Computed values

We ran DFT (LDA) on In₂AlAs₃ (Cmcm) (remark: doubtful: it includes the strain energy of another functional's geometry) and found that its E_form is -0.11 eV/atom.
When TiRuCu (I4mm) is calculated with DFT-HSE06 (remark: doubtful: it includes the strain energy of another functional's geometry), the E_form is -0.34 eV/atom.